At the r2SCAN+rVV10 level, orthorhombic SnS [Pmn21] shows a density ρ of 4.71 g cm⁻³ and a cohesive energy per atom of 3.74 eV atom⁻¹. Measurements on SnS (Pnma) find a cohesive energy of 682 kJ/mol (heats of formation). Measurements on SnS (herzenbergite, GeS type, Pnma) find a density of 5.197 g/cm³ (298 K, X-ray diffraction).

According to DFT (PBEsol), monoclinic La5YF18 [C2] has a density ρ of 5.96 g cm⁻³.

According to DFT (PBEsol), tetragonal SrCdTl2 [P4/mmm] has a density ρ of 9.03 g cm⁻³ and a total density of states (TDOS) at E_F of 0.63 per eV per atom.

According to DFT (r2SCAN), nickeline (NiAs) [P63/mmc] has a density ρ of 7.87 g cm⁻³, a cohesive energy per atom of 4.05 eV atom⁻¹ and a total density of states (TDOS) at E_F of 0.46 per eV per atom. As measured, it has a density of 7.79 g/cm³ (nickeline).

At the DFT (r2SCAN) level, Y2O2Se [P-3m1] shows a density ρ of 5.54 g cm⁻³, an energy relative to competing phases of -87 meV atom⁻¹ and a cohesive energy per atom of 6.71 eV atom⁻¹.

At the r2SCAN+rVV10 level, rhombohedral Ge2SiH [R-3m] shows a density ρ of 3.89 g cm⁻³, an energy relative to competing phases of 36 meV atom⁻¹ and a cohesive energy per atom of 3.78 eV atom⁻¹.

At the r2SCAN+rVV10 level, Ga2Te11(NH2)2 [P1] shows a density ρ of 5.42 g cm⁻³, an energy relative to competing phases of 1 meV atom⁻¹ and a cohesive energy per atom of 2.99 eV atom⁻¹.

According to DFT (r2SCAN), tetragonal TcAlSi [I4mm] has a density ρ of 6.34 g cm⁻³, an energy relative to competing phases of 12 meV atom⁻¹ and a cohesive energy per atom of 5.51 eV atom⁻¹.

At the DFT (PBE) level, hexagonal Zr2AlN [P63/mmc] shows a density ρ of 5.62 g cm⁻³, an energy relative to competing phases of 24 meV atom⁻¹, a cohesive energy per atom of 6.38 eV atom⁻¹ and a total density of states (TDOS) at E_F of 0.39 per eV per atom.

At the DFT (r2SCAN) level, orthorhombic ScTaTcIr [Pmma] shows a density ρ of 13.18 g cm⁻³, a cohesive energy per atom of 7.13 eV atom⁻¹ and a total density of states (TDOS) at E_F of 0.241 per eV per atom.

According to DFT (PBEsol), tetragonal Nb2ReAu2 [I4/mmm] has a density ρ of 15.38 g cm⁻³ and a total density of states (TDOS) at E_F of 0.41 per eV per atom.

At the rev-vdW-DF2 level, orthorhombic LiB2N2I [Imm2] shows a density ρ of 2.78 g cm⁻³ and an energy relative to competing phases of 37 meV atom⁻¹.

According to DFT (r2SCAN), rhombohedral Li3In2 [R-3m] has a density ρ of 4.39 g cm⁻³, an energy relative to competing phases of -8 meV atom⁻¹, a cohesive energy per atom of 2.28 eV atom⁻¹ and a total density of states (TDOS) at E_F of 0.20 per eV per atom.

According to DFT (r2SCAN), half-Heusler MgNiBi [F-43m] has a density ρ of 8.14 g cm⁻³, an energy relative to competing phases of -22 meV atom⁻¹, a cohesive energy per atom of 3.09 eV atom⁻¹ and a total density of states (TDOS) at E_F of 0.48 per eV per atom.

According to DFT (PBEsol), RaSr3 [Pm-3m] has a density ρ of 3.65 g cm⁻³ and a total density of states (TDOS) at E_F of 1.00 per eV per atom.

According to DFT (r2SCAN), tetragonal TaOs [P4/mmm] has a density ρ of 19.27 g cm⁻³, an energy relative to competing phases of 84 meV atom⁻¹, a cohesive energy per atom of 8.34 eV atom⁻¹ and a total density of states (TDOS) at E_F of 0.80 per eV per atom.

According to r2SCAN+rVV10, hexagonal Li2IrC [P6/mmm] has a density ρ of 7.41 g cm⁻³, a cohesive energy per atom of 4.47 eV atom⁻¹ and a total density of states (TDOS) at E_F of 0.541 per eV per atom.

At the DFT (r2SCAN) level, cubic LiYAl2 [Fm-3m] shows a density ρ of 3.08 g cm⁻³, an energy relative to competing phases of 204 meV atom⁻¹, a cohesive energy per atom of 3.45 eV atom⁻¹ and a total density of states (TDOS) at E_F of 0.28 per eV per atom.

According to DFT (r2SCAN), SrPd9Sb2P3 [P4mm] has a density ρ of 8.94 g cm⁻³, an energy relative to competing phases of 53 meV atom⁻¹, a cohesive energy per atom of 4.17 eV atom⁻¹ and a total density of states (TDOS) at E_F of 0.55 per eV per atom.

At the DFT (r2SCAN) level, monoclinic Fe7N [C2/m] shows a density ρ of 7.54 g cm⁻³, an energy relative to competing phases of 33 meV atom⁻¹, a cohesive energy per atom of 4.71 eV atom⁻¹ and a total density of states (TDOS) at E_F of 0.39 per eV per atom.

At the DFT (r2SCAN) level, orthorhombic ScRh2H3 [Imm2] shows a density ρ of 7.28 g cm⁻³, a cohesive energy per atom of 4.08 eV atom⁻¹ and a total density of states (TDOS) at E_F of 0.278 per eV per atom.

At the r2SCAN+rVV10 level, 3R-NbS2 [R3m] shows a density ρ of 4.40 g cm⁻³ and an energy relative to competing phases of -3 meV atom⁻¹. In experiments on it, the density is 4.4 g/cm³ (rhombohedral, 298 K).

According to DFT (PBEsol), Sc2InC [P63/mmc] has a density ρ of 4.98 g cm⁻³ and a total density of states (TDOS) at E_F of 0.47 per eV per atom.

According to r2SCAN+rVV10, trigonal Lu2CI2 [P-3m1] has a density ρ of 8.11 g cm⁻³, an energy relative to competing phases of -57 meV atom⁻¹ and a cohesive energy per atom of 5.13 eV atom⁻¹.

According to DFT (r2SCAN), hexagonal Dy2NiAs2 [P63/mmc] has a density ρ of 8.67 g cm⁻³, an energy relative to competing phases of 30 meV atom⁻¹ and a total density of states (TDOS) at E_F of 0.23 per eV per atom.

At the DFT-LDA level, tetragonal Na2Hf2CBi2 [I4/mmm] shows a density ρ of 8.79 g cm⁻³ and a total density of states (TDOS) at E_F of 0.31 per eV per atom.

At the r2SCAN+rVV10 level, trigonal CaMgCd4Sb4 [P-3m1] shows a density ρ of 6.07 g cm⁻³, an energy relative to competing phases of 20 meV atom⁻¹, a cohesive energy per atom of 2.43 eV atom⁻¹ and a total density of states (TDOS) at E_F of 0.07 per eV per atom.

At the r2SCAN+rVV10 level, monoclinic Ba2NHI2 [P21/c] shows a density ρ of 4.75 g cm⁻³ and a cohesive energy per atom of 3.91 eV atom⁻¹.

According to DFT (r2SCAN), LiPdZn2 [Fm-3m] has a density ρ of 7.39 g cm⁻³, an energy relative to competing phases of -24 meV atom⁻¹, a cohesive energy per atom of 2.61 eV atom⁻¹ and a total density of states (TDOS) at E_F of 0.30 per eV per atom.

At the DFT (r2SCAN) level, YAsS [Pnma] shows a density ρ of 5.20 g cm⁻³, an energy relative to competing phases of -54 meV atom⁻¹, a cohesive energy per atom of 5.11 eV atom⁻¹ and a total density of states (TDOS) at E_F of 0.01 per eV per atom.

According to DFT (r2SCAN), Sc2TlC [P-3m1] has a density ρ of 6.84 g cm⁻³, an energy relative to competing phases of 53 meV atom⁻¹, a cohesive energy per atom of 5.02 eV atom⁻¹ and a total density of states (TDOS) at E_F of 0.45 per eV per atom.

At the DFT (r2SCAN) level, cubic perovskite CsMgF3 shows a density ρ of 4.82 g cm⁻³, an energy relative to competing phases of 48 meV atom⁻¹ and a cohesive energy per atom of 4.46 eV atom⁻¹.